DFT results

* ordered Mg0.5Zn0.5S0.5Se0.5 in P3m1, #156, (11-20) surface plane, 10.1 Å slab: GGA-PBE average nearest-neighbor distance 2.397 angstrom, vertical distance between the film's topmost and bottommost nuclei 8.723 angstrom, minimum nearest-neighbour distance 2.285 angstrom
* LaYHf2O7 in Imma, #74, neutral antisite hafnium on the lanthanum sublattice (Hf_La), supercell of 44 atoms: GGA-PBEsol computed maximum gap around the Fermi energy 2.870 eV, computed energy gap between occupied and unoccupied states 0.000 eV
* ordered MgS0.6Se0.4 in R3m, #160: PBE+D3(BJ) computed energy gap 2.76 eV
* ordered Si0.5Ge0.5SSe in P1, #1: GGA-PBEsol (remark: doubtful: it includes the strain energy of another functional's geometry) mixing enthalpy with respect to Pc GeSSe and Pc SiSSe -5.073 meV/atom
* Ag3Cu4Al3 in P3m1, Pt substituting for Cu (site 3 of 4), 6.25% Pt: GGA-PBEsol (remark: doubtful: the k-mesh, or the interpolation on it, may be too coarse) mean density of states in a window of roughly ±0.4 eV centred on EF 0.247 states/eV per atom
* C54 titanium disilicide, (001) surface plane, 10.6 Å slab: AM05 mean density of states in a window of roughly ±0.2 eV centred on EF 0.554 states/eV per atom
* FeB-type hafnium monosilicide in Pnma, #62, neutral boron at an interstitial site (B_i), supercell of 32 atoms: r²SCAN mean density of states in a window of roughly ±0.4 eV centred on EF 0.291 states/eV per atom
* ordered Mg0.5Zn0.5Sc2Se4 in F-43m, #216: DFT-LDA computed energy gap 0.31 eV
* tetragonal chalcocite (copper(I) sulfide), (001) surface plane, 5.2 Å slab: PBEsol+D3(BJ) electron affinity χ 3.50 eV; vs lab value: Cu2S (P21/c): electron affinity = 4.2 eV (p-type)
* Mn3Sn in P6_3/mmc, #194: MACE-MPA-0 (machine-learned potential) formation energy 0.09 eV/atom
* NaGaSe2 in I4/mcm: HSE06@PBE computed maximum gap around the Fermi energy 2.542 eV, computed energy gap between occupied and unoccupied states 2.542 eV
* Al3As2Sb in P3m1, #156, (11-20) surface plane, 8.3 Å slab: HSE computed energy gap 1.60 eV
* ordered W0.5Mo0.5GeSi in Amm2, #38: MACE-MPA-0 (machine-learned potential) bulk modulus 206 GPa
* SrGa2H2 in P-3m1, (11-20) surface, 6.7 Å film: SevenNet-0 (machine-learned potential) surface energy γ 0.54 J/m2
* bixbyite gallium oxide, fluorine atom occupying an oxygen lattice site (F_O), 1-in-24 replacement: r²SCAN lattice parameter along the a axis 9.325 angstrom, ⟨dNN⟩ (dopant site, 4-fold coordination) 2.166 angstrom, relative variation of the volume per atom 1.975 %
* CaAl2C2 in P2/m: GGA-PBEsol mean density of states in a window of roughly ±0.2 eV centred on EF 0.270 states/eV per atom